Simulation summary

Compound, Space group, Method, G [GPa], Young modulus [GPa], Poisson's ratio ν, Theoretical density [g/cm^3], K [GPa], Universal anisotropy index (5G_V/GR + KV/KR − 6), experiment
CrNiRhIr, Pmm2, DFT-r2SCAN, 134, 336, 0.26, 13.1, 229, 0.50, -
La2TiAu3Al4, No. 115, DFT-r2SCAN, 37.9, 100, 0.32, 8.09, 93.8, 0.17, -
Sr2MgAu2Zn, No. 72, DFT-r2SCAN, 14.8, 40.0, 0.35, 7.14, 45.6, 0.86, -
La2PdCuGe4, No. 38, DFT-r2SCAN, 44.4, 115, 0.29, 7.42, 91.3, 0.26, -
Y2Sc3S4, No. 164, DFT-r2SCAN, 49.0, 125, 0.27, 3.99, 90.7, 1.1, -
LaSc(AsO4)2, P-3m1, DFT-r2SCAN, 39.8, 106, 0.33, 4.36, 106, 1.5, -
MnBr2, No. 164, r2SCAN+U+rVV10, 11.8, 30.1, 0.27, 4.42, 19.6, 2.4, "density = 4.38 g/cm³ (hexagonal), bulk modulus = 18.7 GPa"
AgGaAl4, No. 11, DFT-r2SCAN, 28.6, 77.6, 0.36, 4.83, 89.2, 0.38, -